First-principles data

At the MACE-MPA-0 (machine-learned potential) level, InGa2BSb4 (Pm) shows a cell volume per atom of 28.3 A^3/atom. According to HSE06, hexagonal Sc2PBi (P63/mmc) (external pressure of 1 GPa) has a calculated electronic band gap of 0.00 eV. According to PET-OMat-S (machine-learned potential), rhombohedral Be3Zn2Se2Te3 (R3m) has a ΔEf of -0.49 eV per atom. At the r2SCAN+SOC level, tetragonal Ti4IrAg (P4/mmm) shows a ΔEf of -0.41 eV per atom. According to LAK, rhombohedral V3Mo3Ge2 (R32) has a ΔEf of -0.33 eV per atom. At the HSE06 level, rhombohedral TlAsSe2 (R3m) shows a calculated minimum direct energy gap of 0.986 eV. At the r2SCAN level, AlB2-type WB2 (P6/mmm) shows an average DOS within approximately ±0.4 eV of the Fermi level of 0.417 states/eV per atom. At the TPSS level, tetragonal BaCu2AlS4 (I-42m) shows an average DOS within approximately ±0.2 eV of the Fermi level of 0.487 states/eV per atom. At the r2SCAN level, tetragonal SrAg2Zn2 (I4/mmm) shows a c-axis resistivity–mean free path product of 14.22 10⁻¹⁶ Ω m². According to PBEsol, cubic ZnNbCu4 (F-43m) has a cell volume per atom of 12.8 A^3/atom. According to PET-OMat-S (machine-learned potential), monoclinic RbVOBr2Cl2 (C2) (remark: doubtful: it relaxed to a cell whose proportions differ from the given one's by over 8%) has a B0 of 5 GPa. According to r2SCAN-L, orthorhombic W3Cr (Cmmm) has an average DOS within approximately ±0.2 eV of the Fermi level of 0.561 states/eV per atom and a mean Fermi velocity ⟨vF⟩ of 5.688 10⁵ m/s. At the r2SCAN level, Cd2Zn3O5 (R3m) shows a lattice constant a of 3.328 angstrom, a cell parameter along the c axis of 42.02 angstrom, a density of 6.192 g/cm3 and a mean nearest-neighbour distance of 1.999 angstrom. At the HSE06 level, triclinic Ba2Te2SeS (P1) ((001) plane strained biaxially by +2.4%) (remark: without LO-TO splitting) shows a highest Γ-point phonon frequency of 316 cm⁻¹. At the r2SCAN level, tetragonal MnCoZn4 (P4/mmm) (uniaxial strain ∥ [100]: -3%, transverse dimensions constant) shows an average DOS within approximately ±0.2 eV of the Fermi level of 0.566 states/eV per atom and a highest spin moment of any atom of 3.851 Bohr magnetons. At the mBEEF level, monoclinic BaSrCaS3 (C2/m) shows a cell volume per atom of 28.3 A^3/atom.